Calculated properties

Calculations on a Liᵢ⁰ center in B20 FeSi (32 atoms per supercell) with PBE yield a net spin moment of the cell of 0.999 μB and a largest spin moment on one atom of 0.175 μB.
Calculations on LiPd₂Sn (space group Fm-3m) with PBEsol yield a formation energy of -0.66 eV/atom.
With r²SCAN+rVV10, we obtain for a neutral Cs vacancy in CsK3IBr3 (space group Pm-3m) (32-atom cell) a net spin moment of the cell of 1 μB and a largest spin moment on one atom of 0.099 μB.
Calculations on the NbMo (010) surface (space group Cmmm) (9.2 Å thick layer) with PBE yield a density of states within about 0.2 eV of the Fermi level of 0.921 states/eV per atom.
With PBE+D3(BJ), we obtain for CdZnSe2 (space group R3m) (remark: doubtful: it includes the strain energy of another functional's geometry) a formation energy of -0.57 eV/atom.
With PBEsol, we obtain for Hf₃AlN (space group Cmcm) a lattice constant a of 3.284 Å, a lattice constant b of 11.29 Å, a lattice constant c of 8.819 Å, a density of 11.71 g/cm³, a mean distance to the nearest neighbour of 2.350 Å and a mean distance from N to its 6 nearest neighbours of 2.231 Å. Experiment gives Hf3AlN (phase not stated) a density of 11.2 g/cm³ (ceramic).
With PBE, we obtain for the MgGeN₂ (11-20) surface (space group P3m1) (9.7 Å thick layer) a mean distance to the nearest neighbour of 1.870 Å, a distance between the film's outermost nuclei of 8.598 Å and a shortest distance between two atoms of 1.741 Å.
Calculations on the (010) surface of Ta2AsP (space group Imm2) (6.8 Å film) with PBE yield a work function of 4.75 eV.
With PBEsol, we obtain for the TiW (100) surface (space group Cmmm) (7.8 Å thick layer) a surface energy of 2.85 J/m2.
With PBE, we obtain for the anatase-type ZrO₂ (001) surface (8.1 Å thick layer) an electron affinity of 2.69 eV. When ZrO2 (phase not stated) is measured, the electron affinity is 2.5 eV.
With rev-vdW-DF2, we obtain for a sheet of In2TeSe (space group P3m1) (1 layer) a cleavage energy of 0.25 J/m2.
With PBEsol+D3(BJ), we obtain for a sheet of Sn₆TeSSe₁₀ (remark: doubtful) an electron affinity of 5.30 eV.
With MACE-MPA-0 (machine-learned potential), we obtain for ZnSc₂O₄ (space group R3m) an elastic constant C44 of 47.95 GPa, a highest zone-centre vibration of the computed cell of 610.4 cm⁻¹, a Poisson's ratio (Hill average) of 0.332, a longitudinal speed of sound in a polycrystal of 7.304 km/s, a transverse speed of sound in a polycrystal of 3.660 km/s and an elastic Debye temperature of 530.6 K.
With PBEsol, we obtain for defect chalcopyrite ZnGa₂Te₄ a volume of 29.6 Å³/atom.
Calculations on the (100) surface of TaNbSb2 (space group Imm2) (3.7 Å film) with PBE yield a work function of 4.80 eV.
With LDA, we obtain for a sheet of CuGaI₄ (space group C2/m) (3-layer) a work function of 5.11 eV.
With PET-OMat-S (machine-learned potential), we obtain for a V_{I}⁰ center (next to 1 Zr) in Cs₄HfZrI₁₂ (space group R-3m) (36-atom supercell, referenced to the pure elements) a formation energy of 1.87 eV.
Calculations on chalcopyrite MgGeAs₂ with PBE yield a formation energy of -0.27 eV/atom.
Calculations on a Cd_{Li} center (site 2 of 5) in Li₅CuCl₆ (space group P3m1) (site fraction 1/15) with RPBE yield a net spin moment of the cell of 0.996 μB and a largest spin moment on one atom of 0.331 μB.
With PW91, we obtain for a Ge_{Sb} center (6-fold site) in a sheet of Sb₂Se₃ (6.25% Ge substitution) an ionization potential of 5.13 eV.
With r²SCAN+D4, we obtain for a neutral Cl vacancy (site 6 of 7) in Ba4ICl7 (space group Pm) (24-atom cell) a net spin moment of the cell of 1 μB and a largest spin moment on one atom of 0.041 μB.
With WC, we obtain for CuAg₃O₂ (space group R-3m) (remark: doubtful: it includes the strain energy of another functional's geometry) an energy of mixing from Cu2O and Ag2O in the Pn-3m structure of -21.00 meV/atom.
With LDA, we obtain for a sheet of PbSnO₂ (space group P4/nmm) (1 monolayer) a computed smallest direct gap of 2.545 eV.
Calculations on Y4O4BrCl3 (space group I4mm) with SevenNet-0 (machine-learned potential) yield a volume of 20.3 Å³/atom.